amorphous In-Ga-O with In:Ga = 1:1, In atom (neighbours O at 2.03, 2.08, 2.09, 2.20 and 2.30 Å; nearest metal Ga at 3.22 Å; 5.12 Å from the defect) at an O vacancy (charge +1; the missing O was bonded to 3 Ga; nearest metals Ga at 1.8 Å, Ga at 2.0 Å, Ga at 2.5 Å, In at 3.4 Å and Ga at 3.9 Å) by HSE06 on r2SCAN geometries (remark: a learned potential made the glass; it may ionize in a larger cell; this form is never the stable one in HSE06) → net s spin on the atom (in its PAW sphere) 0.009 electrons, net p spin on the atom (in its PAW sphere) 0.003 electrons, net d spin on the atom (in its PAW sphere) 0.001 electrons
amorphous InGaZnO4 of low density (5.53 g/cm³), H atom (neighbours Zn at 1.78 Å (which has 4 O), Zn at 1.80 Å (4 O); nearest O at 2.46 and 2.51 Å) with the most spin in its sphere at interstitial H (charge 0; as H on metal; nearest metals Zn at 1.8 Å, Zn at 1.8 Å, Zn at 2.5 Å, Zn at 2.6 Å and Ga at 2.8 Å) by HSE06 on r2SCAN geometries (remark: a learned potential made the glass; the structure isn't a minimum in HSE06; this form is never the stable one in HSE06) → net s spin on the atom (in its PAW sphere) 0.233 electrons
amorphous mixed oxide of indium, gallium and zinc in the atomic proportions 1:1:4, H atom (neighbours Zn at 1.64 Å (which has 3 O), Zn at 1.78 Å (4 O); nearest O at 2.73 and 2.73 Å) at an O vacancy holding one H (charge 0; as H on metal; the missing O was bonded to 1 Ga and 2 Zn; nearest metals Ga at 1.8 Å, Zn at 1.9 Å, Zn at 2.1 Å, Zn at 3.2 Å and Zn at 3.2 Å) by DFT (r2SCAN) (remark: a learned potential made the glass; this form is never the stable one in HSE06) → net s spin on the atom (in its PAW sphere) 0.021 electrons
amorphous mixed oxide of indium, gallium and zinc in the atomic proportions 4:1:1, In atom (neighbours O at 2.03, 2.06, 2.10 and 2.14 Å; nearest metal Ga at 3.41 Å; 4.33 Å from the defect) at an O vacancy (charge +1; the missing O was bonded to 4 In; nearest metals In at 1.8 Å, In at 2.1 Å, In at 2.2 Å, In at 2.6 Å and In at 3.6 Å) by DFT (r2SCAN) (remark: a learned potential made the glass; this form is never the stable one in HSE06) → net s spin on the atom (in its PAW sphere) 0.002 electrons, net p spin on the atom (in its PAW sphere) 0.001 electrons, net d spin on the atom (in its PAW sphere) 0.000 electrons
amorphous mixed oxide of indium, gallium and zinc in the atomic proportions 3:1:1, O atom (neighbours Ga at 1.85 Å (which has 5 O), Zn at 2.06 Å (5 O), In at 2.11 Å (4 O), In at 2.20 Å (6 O); 3.52 Å from the defect) at an O vacancy holding one H (charge 0; as H on metal; the missing O was bonded to 3 In; nearest metals In at 2.0 Å, In at 2.1 Å, In at 2.1 Å, Ga at 3.5 Å and In at 3.8 Å) by HSE06 on r2SCAN geometries (remark: a learned potential made the glass; it may ionize in a larger cell; this form is never the stable one in HSE06) → net s spin on the atom (in its PAW sphere) 0.012 electrons, net p spin on the atom (in its PAW sphere) 0.079 electrons
amorphous mixed oxide of indium, gallium and zinc in the atomic proportions 5:1:3, In atom (neighbours O at 2.10, 2.13, 2.16, 2.17 and 2.37 Å; nearest metal Zn at 3.14 Å; 4.16 Å from the defect) at an O vacancy (charge +1; the missing O was bonded to 3 In and 1 Zn; nearest metals Zn at 1.8 Å, In at 2.1 Å, In at 2.2 Å, In at 2.8 Å and Zn at 3.0 Å) by DFT (r2SCAN) (remark: a learned potential made the glass; it may ionize in a larger cell; this form is never the stable one in HSE06) → net s spin on the atom (in its PAW sphere) 0.006 electrons, net p spin on the atom (in its PAW sphere) 0.001 electrons, net d spin on the atom (in its PAW sphere) 0.000 electrons
amorphous Ga-Zn oxide (Ga:Zn = 1:1), H atom (neighbours Ga at 1.61 Å (which has 3 O), Zn at 1.86 Å (3 O); nearest O at 2.63 and 2.66 Å) at an O vacancy holding one H (charge 0; as H on metal; the missing O was bonded to 2 Ga and 2 Zn; nearest metals Ga at 1.8 Å, Ga at 1.8 Å, Zn at 2.3 Å, Zn at 2.3 Å and Zn at 3.5 Å) by LAK on r2SCAN geometries (remark: a learned potential made the glass; this form is never the stable one in HSE06) → net s spin on the atom (in its PAW sphere) 0.020 electrons
amorphous mixed oxide of indium, gallium and zinc in the atomic proportions 2:1:2, O atom (neighbours Ga at 1.85 Å (which has 3 O), Zn at 2.13 Å (5 O), Zn at 2.14 Å (5 O), In at 2.26 Å (5 O); 2.87 Å from the defect) at an O vacancy (charge +1; the missing O was bonded to 2 In, 1 Ga and 1 Zn; nearest metals Ga at 1.8 Å, Zn at 1.9 Å, In at 2.7 Å, In at 2.7 Å and Zn at 3.3 Å) by HSE06 on r2SCAN geometries (remark: a learned potential made the glass; this form is never the stable one in HSE06) → net s spin on the atom (in its PAW sphere) 0.004 electrons, net p spin on the atom (in its PAW sphere) 0.040 electrons
amorphous In-Ga-Zn oxide (In:Ga:Zn = 1:3:6), Zn atom (neighbours O at 1.97, 2.00, 2.03 and 2.08 Å; nearest metal Ga at 3.02 Å; 4.73 Å from the defect) at an O vacancy (charge +1; the missing O was bonded to 1 Ga and 3 Zn; nearest metals Zn at 1.7 Å, Zn at 1.9 Å, Zn at 2.2 Å, Zn at 2.9 Å and Ga at 2.9 Å) by HSE06 on r2SCAN geometries (remark: a learned potential made the glass; this form is never the stable one in HSE06) → net s spin on the atom (in its PAW sphere) 0.002 electrons, net p spin on the atom (in its PAW sphere) 0.001 electrons, net d spin on the atom (in its PAW sphere) 0.001 electrons
amorphous mixed oxide of indium, gallium and zinc in the atomic proportions 5:1:6, In atom (neighbours O at 2.13, 2.15, 2.15, 2.20, 2.22 and 2.42 Å; nearest metal Zn at 3.02 Å; 4.27 Å from the defect) at an O vacancy (charge +1; the missing O was bonded to 1 In, 1 Ga and 2 Zn; nearest metals Zn at 1.8 Å, Zn at 1.8 Å, In at 2.6 Å, Ga at 2.9 Å and Zn at 3.5 Å) by LAK on r2SCAN geometries (remark: a learned potential made the glass; it may ionize in a larger cell; this form is never the stable one in HSE06) → net s spin on the atom (in its PAW sphere) 0.002 electrons, net p spin on the atom (in its PAW sphere) 0.000 electrons, net d spin on the atom (in its PAW sphere) 0.000 electrons
amorphous form of Ga₂O₃, Ga atom (neighbours O at 1.83, 1.88, 1.93, 1.95 and 2.14 Å; nearest metal Ga at 2.91 Å; 3.73 Å from the defect) at interstitial H (charge 0; as a hydroxyl; nearest metals Ga at 2.2 Å, Ga at 2.6 Å, Ga at 2.7 Å, Ga at 2.7 Å and Ga at 2.7 Å) by HSE06 on r2SCAN geometries (remark: a learned potential made the glass; this form is never the stable one in HSE06) → net s spin on the atom (in its PAW sphere) -0.001 electrons, net p spin on the atom (in its PAW sphere) -0.002 electrons, net d spin on the atom (in its PAW sphere) 0.000 electrons
amorphous In-Ga-Zn oxide (In:Ga:Zn = 3:1:2), O atom (neighbours Ga at 1.78 Å (which has 3 O), Zn at 2.00 Å (4 O), In at 2.11 Å (5 O); 2.96 Å from the defect) at an O vacancy (charge +1; the missing O was bonded to 1 In, 1 Ga and 2 Zn; nearest metals Ga at 1.9 Å, Zn at 2.0 Å, Zn at 2.4 Å, In at 2.6 Å and In at 3.4 Å) by HSE06 on r2SCAN geometries (remark: a learned potential made the glass; this form is never the stable one in HSE06) → net s spin on the atom (in its PAW sphere) 0.006 electrons, net p spin on the atom (in its PAW sphere) 0.074 electrons
amorphous Ga-Zn-O with Ga:Zn = 1:5, O atom (neighbours Ga at 1.85 Å (which has 3 O), Ga at 1.93 Å (5 O), Zn at 2.10 Å (4 O), Zn at 2.20 Å (4 O); 2.34 Å from the defect) at an O vacancy holding one H (charge 0; as H on metal; the missing O was bonded to 1 Ga and 3 Zn; nearest metals Ga at 1.7 Å, Zn at 2.1 Å, Zn at 2.1 Å, Zn at 2.5 Å and Ga at 3.2 Å) by LAK on r2SCAN geometries (remark: a learned potential made the glass; this form is never the stable one in HSE06) → net s spin on the atom (in its PAW sphere) 0.007 electrons, net p spin on the atom (in its PAW sphere) 0.069 electrons
amorphous mixed oxide of indium, gallium and zinc in the atomic proportions 1:3:2, O atom (neighbours Ga at 1.88 Å (which has 3 O), Ga at 2.01 Å (4 O), Zn at 2.07 Å (5 O), In at 2.30 Å (5 O); 2.92 Å from the defect) at an O vacancy (charge +1; the missing O was bonded to 2 Ga and 1 Zn; nearest metals Ga at 1.7 Å, Ga at 1.8 Å, Zn at 2.0 Å, Ga at 2.7 Å and Zn at 3.4 Å) by DFT (r2SCAN) (remark: a learned potential made the glass; this form is never the stable one in HSE06) → net s spin on the atom (in its PAW sphere) 0.005 electrons, net p spin on the atom (in its PAW sphere) 0.057 electrons
amorphous Ga-Zn-O with Ga:Zn = 5:1, Ga atom (neighbours O at 1.81, 1.82, 1.84 and 1.92 Å; nearest metal Ga at 2.95 Å; 2.69 Å from the defect) at an O vacancy holding two H (charge +1; as unbonded H and H on metal; the missing O was bonded to 3 Ga; nearest metals Ga at 1.7 Å, Ga at 2.1 Å, Ga at 2.5 Å, Ga at 3.0 Å and Ga at 3.4 Å) by DFT (r2SCAN) (remark: a learned potential made the glass; this form is never the stable one in HSE06) → net s spin on the atom (in its PAW sphere) -0.002 electrons, net p spin on the atom (in its PAW sphere) -0.003 electrons, net d spin on the atom (in its PAW sphere) -0.001 electrons
amorphous In-Ga-Zn oxide (In:Ga:Zn = 1:1:2), In atom (neighbours O at 2.06, 2.10, 2.12, 2.27, 2.32 and 2.58 Å; nearest metal Zn at 2.97 Å; 3.65 Å from the defect) at interstitial H (charge 0; as H on metal; nearest metals Zn at 1.8 Å, Zn at 1.8 Å, Ga at 2.5 Å, Zn at 2.9 Å and Zn at 3.0 Å) by HSE06 on r2SCAN geometries (remark: a learned potential made the glass; the structure isn't a minimum in HSE06; this form is never the stable one in HSE06) → net s spin on the atom (in its PAW sphere) -0.001 electrons, net p spin on the atom (in its PAW sphere) -0.001 electrons, net d spin on the atom (in its PAW sphere) 0.000 electrons
amorphous In-Ga oxide (In:Ga = 1:5), H atom (neighbours Ga at 1.57 Å (which has 3 O), Ga at 1.76 Å (4 O); nearest O at 2.29 and 2.52 Å) at an O vacancy holding one H (charge 0; as H on metal; the missing O was bonded to 3 Ga; nearest metals Ga at 1.7 Å, Ga at 1.8 Å, Ga at 2.2 Å, Ga at 3.4 Å and Ga at 3.5 Å) by HSE06 on r2SCAN geometries (remark: a learned potential made the glass; it may ionize in a larger cell; this form is never the stable one in HSE06) → net s spin on the atom (in its PAW sphere) 0.003 electrons
amorphous Ga-Zn-O with Ga:Zn = 1:2, O atom (neighbours Ga at 1.87 Å (which has 3 O), Zn at 1.94 Å (4 O), Zn at 1.98 Å (4 O), Zn at 2.21 Å (4 O); 3.04 Å from the defect) at an O vacancy (charge +1; the missing O was bonded to 2 Ga and 1 Zn; nearest metals Ga at 1.7 Å, Zn at 1.9 Å, Zn at 2.5 Å, Ga at 3.2 Å and Zn at 3.6 Å) by DFT (r2SCAN) (remark: a learned potential made the glass; this form is never the stable one in HSE06) → net s spin on the atom (in its PAW sphere) 0.005 electrons, net p spin on the atom (in its PAW sphere) 0.050 electrons
amorphous mixed oxide of indium, gallium and zinc in the atomic proportions 2:1:1, In atom (neighbours O at 2.13, 2.15, 2.16, 2.17, 2.21 and 2.56 Å; nearest metal Ga at 3.03 Å; 4.56 Å from the defect) at an O vacancy (charge +1; the missing O was bonded to 1 In, 1 Ga and 1 Zn; nearest metals Ga at 1.6 Å, In at 2.3 Å, Zn at 2.6 Å, Ga at 3.4 Å and Zn at 3.5 Å) by DFT (r2SCAN) (remark: a learned potential made the glass; this form is never the stable one in HSE06) → net s spin on the atom (in its PAW sphere) 0.002 electrons, net p spin on the atom (in its PAW sphere) 0.001 electrons, net d spin on the atom (in its PAW sphere) 0.000 electrons
amorphous Ga-Zn oxide (Ga:Zn = 2:1), O atom (neighbours Ga at 1.85 Å (which has 4 O), Ga at 1.88 Å (3 O), Zn at 1.98 Å (4 O); 2.8 Å from the defect) at an O vacancy (charge +1; the missing O was bonded to 3 Ga; nearest metals Ga at 1.6 Å, Ga at 1.9 Å, Ga at 2.1 Å, Zn at 3.2 Å and Ga at 3.2 Å) by LAK on r2SCAN geometries (remark: a learned potential made the glass; this form is never the stable one in HSE06) → net s spin on the atom (in its PAW sphere) 0.007 electrons, net p spin on the atom (in its PAW sphere) 0.071 electrons
amorphous form of In₂O₃, O atom (neighbours In at 2.15 Å (which has 6 O), In at 2.18 Å (5 O), In at 2.23 Å (4 O), In at 2.43 Å (5 O); 2.9 Å from the defect) at an O vacancy (charge +1; the missing O was bonded to 3 In; nearest metals In at 1.9 Å, In at 2.0 Å, In at 2.9 Å, In at 3.6 Å and In at 3.7 Å) by LAK on r2SCAN geometries (remark: a learned potential made the glass; it may ionize in a larger cell; this form is never the stable one in HSE06) → net s spin on the atom (in its PAW sphere) 0.005 electrons, net p spin on the atom (in its PAW sphere) 0.047 electrons
amorphous In-Zn oxide (In:Zn = 1:3), O atom (neighbours Zn at 1.93 Å (which has 3 O), Zn at 2.02 Å (4 O), Zn at 2.05 Å (4 O), In at 2.09 Å (5 O); 2.41 Å from the defect) at interstitial H (charge 0; as H on metal; nearest metals Zn at 1.7 Å, Zn at 1.8 Å, Zn at 2.5 Å, Zn at 2.8 Å and Zn at 2.8 Å) by HSE06 on r2SCAN geometries (remark: a learned potential made the glass; the structure isn't a minimum in HSE06; this form is never the stable one in HSE06) → net s spin on the atom (in its PAW sphere) 0.003 electrons, net p spin on the atom (in its PAW sphere) 0.072 electrons